{"compound": "ferroelectric LiTaO3", "space_group": "R3c", "system": "Si(O), 1-in-24 replacement", "method": "r2SCAN", "energy of substitution [eV]": 9.6}
{"compound": "Zn8Se3Te5", "space_group": "P3m1", "system": "Sb substituting for Te (site 5 of 5), 1 in 15", "method": "r²SCAN+rVV10", "remark": "doubtful: it includes the strain energy of another functional's geometry", "energy of substitution [eV]": 1.7}
{"compound": "NiBi2", "space_group": "Pa-3", "system": "(110) surface, 4.6 Å film", "method": "r²SCAN+rVV10", "WF [eV]": 4.2}
{"compound": "Sr2Ga3", "space_group": "Cmcm", "system": "neutral V(Ga) (site 2 of 3), in the strontium-rich limit, using a cell of 50 atoms", "method": "PBEsol", "E_f [eV]": 0.8}
{"compound": "ordered PtNiGe1.25Si0.75", "space_group": "Cm", "system": "neutral V(Ge) (site 3 of 4), simulation box of 32 atoms", "method": "r2SCAN", "density of states within about 0.4 eV of the Fermi energy [states/eV per atom]": 0.316}
{"compound": "TiMnCoGe", "space_group": "F-43m", "method": "PBEsol", "lowest Γ-point phonon frequency excluding acoustic modes (imaginary reported as negative) [1/cm]": 234.8}
{"compound": "Ti6InSb2", "space_group": "P-62m", "system": "(10-10)-oriented surface, d_slab = 18.8 Å", "method": "r²SCAN-L", "density of states within about 0.2 eV of the Fermi energy [states/eV per atom]": 1.043}
{"compound": "WVS4", "space_group": "P-3m1", "system": "Sc(V), 1-in-6 replacement", "method": "r²SCAN+D3(BJ)", "energy of substitution [eV]": -0.4}
{"compound": "AuAg5", "space_group": "P4/mmm", "system": "(110)-oriented surface, d_slab = 4.1 Å", "method": "PBEsol", "theoretical band-gap energy [eV]": 0.0}
{"compound": "Cu5Al", "system": "(10-10) film, film thickness ca. 8 Å, Miller–Bravais indices {11-20} in the hexagonal parent, Ag substitution at the outermost Cu positions", "method": "SOGGA", "density of states within about 0.2 eV of the Fermi energy [states/eV per atom]": 0.329}
{"compound": "Y3CuAl5", "space_group": "P-62m", "system": "(10-10)-oriented surface, d_slab = 6.0 Å", "method": "PBEsol", "theoretical band-gap energy [eV]": 0.0}
{"compound": "Sn3Ge5Si4", "space_group": "Pm", "method": "LAK", "density of states within about 0.4 eV of the Fermi energy [states/eV per atom]": 0.031}